First-principles data

[PBEsol ΔSCF on r2SCAN+rVV10 geometries] clean Pd(111) surface, surface Pd atom (bonded to 9 Pd, and to Si of the adsorbate; level with the adsorbate-free surface's top heavy atom) beside reacted SiH4 (split into SiH (on Pd) and 3 × H (on Pd)), adsorbed at a surface density of 0.95 × 10¹⁴ per cm² (remark: its lab check passed, but had no case like this; other products may be lower): core-level Pd 3d5/2 binding energy (from the Fermi level, calibrated to one measured line) = 335.78 eV, core-level Pd 3d5/2 binding-energy shift (relative to the substrate's own line) = 0.69 eV